First-principles data

compound, space group, system, method, calculated E_gap [eV]
(10-10) FeCo3Ni8 surface, "P-31m, trigonal", 7.4-Å-thick slab, r2SCAN, 0.00
TaWCr2, Fm-3m, -, HSE03+SOC, 0.00
Ce2Pt2In, P4/mbm, -, HSE12s, 0.00
BaSr2Ga2Si2, -, "(010)-oriented slab, ~12 Å thick, indexed on the ordered crystal's axes, outermost Ba replaced by La", HSE06, 0.00
Ta2NbAsP2, Amm2, "(010) surface, 5.0 Å film", HSE06, 0.00
(1 0 1) ScPd5Zn4 surface, "P4/mmm, tetragonal", 9.3-Å-thick slab, HSE06, 0.00
(0 0 1) GaNbO4 surface, "P2/c, monoclinic", 4.9-Å-thick slab, HSE06, 4.31
Ru3Ni3GeSi2, "P-62m, hexagonal", -, r2SCAN, 0.00
TaRh3, -, "(0001)-oriented slab, ~11 Å thick, outermost Rh replaced by Co", HSE12s, 0.00
(1 0 0) stannite Ag2CdGeSe4 surface, -, 5.9-Å-thick slab, HSE06, 1.91
Sr3CoC3N3, "P63/m, hexagonal", -, evGW0@PBEsol, 2.38
BaSrPBr, "R3m, rhombohedral", -, PBEsol, 1.29